DFT results

1,2,4-triazole adsorbed on hydroxylated monoclinic HfO2(-111), with 2.3 terminal OH and 2.3 bridging OH per nm², coverage 0.76 per nm², intact / rev-vdW-DF2//r²SCAN+rVV10 (remark: not checked against measurements) / adsorption energy (negative if bound) -1.48 eV
AlMe2Cl adsorbed on fluorinated bixbyite Y2O3(111), with 9.3 F per nm², molecular adsorption, coverage 0.52 nm⁻² / r²SCAN+rVV10 (remark: not checked against measurements; one of several forms of this termination; counts from the monomer, though the vapour can be largely dimers) / adsorption energy (negative if bound) -2.66 eV
ZnMe2 adsorbed on Si(111), with one H on each top Si atom, coverage 0.87 per nm², intact / ωB97M-V//r²SCAN+rVV10 (remark: not checked against measurements) / adsorption energy (negative if bound) -0.27 eV
tBuNH2 adsorbed on hydroxylated α-Al2O3(0001), with 15.3 bridging OH per nm², coverage 0.73 per nm², intact / RPBE-D3//r²SCAN+rVV10 (remark: not checked against measurements) / adsorption energy (negative if bound) -0.66 eV
CO₂ on C-precovered Ir(111) (3.9 C/nm²), 1.03 nm² of surface per periodic cell / r²SCAN+rVV10//rev-vdW-DF2 (remark: the same calculation in rev-vdW-DF2 missed its lab check on clean surfaces; the search may have missed a lower arrangement of the layer) / adsorption energy E_ads (negative = bound) -0.29 eV / adsorption energy difference from the bare surface (positive if weaker) -0.03 eV
CO adsorption complex on Si₀.₅Ge₀.₅(100)-(2x1) at an hydrogen coverage of one atom per dimer atom, molecular adsorption, coverage 0.82 nm⁻² / r²SCAN+rVV10 (remark: not checked against measurements; one random arrangement of the alloy; at best metastable, as a reacted form is lower in r2SCAN+rVV10) / adsorption energy (negative if bound) -0.16 eV
GaEt3 adsorbed on amorphous Si3N4 with 4.3 NH2 and 4.3 NH per nm², molecular adsorption, coverage 0.86 nm⁻² / RPBE-D3//r²SCAN+rVV10 (remark: not checked against measurements; one small patch, and a learned potential made the glass; the surface is metastable, as it has a lower form) / adsorption energy (negative if bound) -1.23 eV
Al(NMe2)3 adsorbed on α-quartz SiO2(0001) with 9.7 geminal silanols per nm², coverage 0.70 per nm², intact / HSE06-D3//r²SCAN+rVV10 (remark: the same calculation in r2SCAN+rVV10 missed its lab check; counts from the monomer, though the vapour can be largely dimers; at best metastable, as a reacted form is lower in r2SCAN+rVV10) / adsorption energy (negative if bound) -0.40 eV
CH3 adsorbed on Mo(110) precovered with 7.1 F per nm², 1.12 nm² cell / optB88-vdW//rev-vdW-DF2 (remark: the same calculation in rev-vdW-DF2 missed its lab check on clean surfaces; the layer rearranges into a higher form than its reference, and a lower one may exist) / adsorption energy E_ads (negative = bound) -2.10 eV / adsorption energy difference from the bare surface (positive if weaker) 0.47 eV
adsorbed CH₃CH(CH₃)NHCCH on Co/Si-terminated CoSi(100) / r²SCAN+rVV10//rev-vdW-DF2 (remark: the same calculation in rev-vdW-DF2 missed its lab check; the slab's lower magnetic state isn't used) / adsorption energy E_ads (negative = bound) -3.15 eV / ΔE_form with CH₄, NH₃ and H₂ gases as the energy reference 4.61 eV
O3 adsorbed on bare β-Mo2N(001), coverage 0.69 per nm², intact / vdW-DF2 (remark: the same calculation in r2SCAN+rVV10 missed its lab check; the surface is metastable, as it has a lower form; at best metastable, as a reacted form is lower in r2SCAN+rVV10) / adsorption energy (negative if bound) -4.91 eV
SiH₂I₂(ads) on Si-terminated MoSi₂(112), tetragonal phase / RPBE//rev-vdW-DF2 (remark: the same calculation in rev-vdW-DF2 missed its lab check) / adsorption energy E_ads (negative = bound) 0.17 eV / ΔE_form with HI, SiH₄ and H₂ gases as the energy reference -1.06 eV
RuF4 adsorbed on Al-terminated RuAl(100) precovered with 9.3 Al per nm², 1.07 nm² cell / rev-vdW-DF2 (remark: this method missed its lab check on clean surfaces; an adsorbed state may be short-lived) / adsorption energy E_ads (negative = bound) -6.78 eV / adsorption energy difference from the bare surface (positive if weaker) 1.60 eV
HNMe2 adsorbed on AlN(0001), with NH2 on three in four of the top Al atoms and NH3 on the rest, coverage 1.00 per nm², intact / r²SCAN+rVV10 (remark: not checked against measurements; the slab has an unscreened polarization field) / adsorption energy (negative if bound) -0.48 eV
SiH3OC(CH3)(CHC(CH3)(O)) adsorbed on Cu(111) / rev-vdW-DF2 (remark: this method missed its lab check; a lower, chelated state may have been missed; some starts fell apart, so it may be short-lived) / adsorption energy E_ads (negative = bound) -0.69 eV / reaction energy of formation from gaseous CH₄, H₂O, SiH₄ and H₂ 4.45 eV
Hf(NEt2)4 adsorbed on TiN(111), with a full layer of NH in the places of the next N, molecular adsorption, coverage 0.68 nm⁻² / r²SCAN+rVV10 (remark: not checked against measurements; an idealized termination) / adsorption energy (negative if bound) -1.09 eV
TiCl4 adsorbed on a free monolayer of h-BN, coverage 0.74 per nm², intact / rev-vdW-DF2//r²SCAN+rVV10 (remark: not checked against measurements) / adsorption energy (negative if bound) -0.36 eV
Ni(iPr-amd)2 adsorbed on Al/Ni-terminated NiAl(110), iPr-amd: N,N'-diisopropylacetamidinate / optB88-vdW//rev-vdW-DF2 (remark: the same calculation in rev-vdW-DF2 missed its lab check) / adsorption energy E_ads (negative = bound) -2.36 eV / formation energy referenced to solid Ni and gas-phase CH₄, NH₃ and H₂ 12.31 eV
atomic bromine on the bare W(110) surface, adsorbate loading of 0.88 per nm² / r²SCAN+rVV10 (remark: this method missed its lab check) / adsorption energy (negative if bound) -4.10 eV / E_ads (vs. ½ Br₂) -2.94 eV
CH3NCCH2 adsorbed on Si-terminated CoSi2(111) / rev-vdW-DF2 (remark: this method missed its lab check) / adsorption energy E_ads (negative = bound) -2.37 eV / ΔE_form with CH₄, NH₃ and H₂ gases as the energy reference 2.74 eV
NH₃ on hydroxylated monoclinic ZrO₂(001) with 7.5 bridging OH per nm², molecular adsorption, coverage 0.93 nm⁻² / ωB97M-V//r²SCAN+rVV10 (remark: not checked against measurements) / adsorption energy (negative if bound) -1.10 eV
RuO₄ on bare NiSi(010), Miller indices referred to the Pnma cell with b as the short axis, molecular adsorption, coverage 0.89 nm⁻² / vdW-DF2 (remark: not checked against measurements; may include a relaxation of the slab itself; partly dissociated, with a bond stretched by over 18%; the thin slab distorts; the surface is metastable, as it has a lower form; at best metastable, as a reacted form is lower in r2SCAN+rVV10) / adsorption energy (negative if bound) -5.91 eV
O₂ on a free-standing WS₂ monolayer, molecular adsorption, coverage 0.72 nm⁻² / rev-vdW-DF2//r²SCAN+rVV10 (remark: not checked against measurements) / adsorption energy (negative if bound) -0.09 eV
TiF₄* on Si-terminated C54-TiSi₂(111) precovered with 8.8 Si*/nm², 1.36 nm² of surface per periodic cell / r²SCAN+rVV10//rev-vdW-DF2 (remark: the same calculation in rev-vdW-DF2 missed its lab check on clean surfaces) / adsorption energy E_ads (negative = bound) -0.33 eV / adsorption energy difference from the bare surface (positive if weaker) -0.05 eV